Simulation summary

With rVV10, we obtain for ZrTi₂S₃Se₃ [No. 156] an electronic density of states near the Fermi level (within about 0.2 eV) of 0.194 states/eV per atom, a modulus of rigidity (Hill average) of 23.11 GPa, an aggregate Young's modulus Y (VRH) of 57.64 GPa, a single-crystal elastic constant C11 of 114.7 GPa, a single-crystal elastic constant C12 of 27.61 GPa and a single-crystal elastic constant C13 of 14.34 GPa.
Calculations on RbMg3ZnPAs2 [Pmm2] with PET-OMAD-S (machine-learned potential) yield a formation energy of -0.56 eV/atom.
With r²SCAN, we obtain for ZrTi2VGe2 [P4mm] a V/N of 16.7 Å3/atom.
With PET-OMat-S (machine-learned potential), we obtain for Ta₂NbPd [No. 123] a bulk elastic modulus of 190 GPa.
With MACE-MPA-0 (machine-learned potential), we obtain for orthorhombic Ag₃Sn (-1% biaxial strain in the (001) plane) a total energy per atom referenced to zero strain of 0.940 meV atom⁻¹ and a mean biaxial stress (tension positive) of -0.784 GPa.
Calculations on B3AlNSb3 [R3m] with HSE yield a formation energy of 0.69 eV/atom.
With GGA-PBEsol, we obtain for Y₂CuAl₃ [No. 156] a formation energy of -0.45 eV/atom.
With r²SCAN, we obtain for ordered Sn₀.₁₂₅Si₀.₈₇₅ [No. 121] (-2% biaxial strain in the (001) plane) an a of 5.465 angstrom, a c lattice constant of 11.30 angstrom, a volumetric mass density of 3.102 g/cm³, an average nearest-neighbor distance ⟨d_NN⟩ of 2.364 angstrom, a min. Sn–1NN distance of 2.541 angstrom and a longest Sn bond length in the first coordination shell of 2.541 angstrom.
Calculations on Y₂PtCd [No. 225] with r²SCAN yield an electronic density of states near the Fermi level (within about 0.2 eV) of 0.522 states/eV per atom and a ⟨v_F⟩ of 5.232 10⁵ m/s.
With r²SCAN, we obtain for InGaPoSe₂ [No. 9] an effective mass of electrons of 0.18 mₑ.
With r²SCAN, we obtain for tungsten diarsenide [No. 12] (+0.5% biaxial strain in the (001) plane) a min. optical phonon freq. at Γ (imag. as negative) of 118.5 1/cm.
Calculations on Ba4LiAg3P4 [Imm2] with GGA-PBEsol yield a bulk elastic modulus of 55 GPa.